r2SCAN meta-GGA predicts that CaMg3Ag (Cmmm) has an electrons per atom (filled shells, Ag 4d) of 9.9 and a band centre from the Fermi level (filled shells, Ag 4d) of -5.44 eV.
r2SCAN meta-GGA predicts that MgAs2 (I4122) has a gap slope with pressure of 18.1 meV/GPa, a calculated gap slope with log volume of -0.76 eV, a calculated least direct gap slope with log volume of -0.76 eV and a hydrostatic bulk modulus of 42.0 GPa.
r2SCAN+U gives Cu3Ru4O12 (Im-3) a states at the Fermi level per eV per atom of its element (Cu 3d) of 0.029, a states at the Fermi level per eV per atom of its element (Ru 4d) of 0.77 and a states at the Fermi level per eV per atom of its element (O 2p) of 0.12.
r2SCAN meta-GGA gives PaVSiO6 (P312) a mean Bader basin volume (Pa) of 15.7 Å³, a mean Bader basin volume (V) of 7.5 Å³, a mean Bader basin volume (Si) of 2.6 Å³ and a mean Bader basin volume (O) of 12.2 Å³.
r2SCAN+rVV10 shifted to the HSE06 gap gives Ba3O2At2 (C2/m) an onset of direct absorption at 1 per μm of 3.68 eV, a calculated onset above band gap of 0.29 eV, an onset of direct absorption at 10 per μm of 4.85 eV, a direct absorption at 589 nm of 0.00 per μm and an efficiency of an ideal solar cell 0.5 μm thick by direct absorption of 0.6 %.
r2SCAN+rVV10 predicts that (N2H6)2(N2H5)2(P6O18) (P-1) has an electron density of states mass of 0.77 m_e, an effective density of conduction states at 300 K of 1.7e+19 per cm³, a distance to the next conduction band of 1.41 eV, a hole density of states mass of 19 m_e, an effective density of valence states at 300 K of 2.1e+21 per cm³ and a distance to the next valence band of 0.12 eV.
r2SCAN+rVV10 predicts that SrGa2Br4 (C2/m) has a mean electron mass of 0.88 m_e.
HSE06 hybrid DFT gives CoAsO2Cl (P21/m) a sizes of the largest moments within atomic spheres (Co) of 2.64 μB.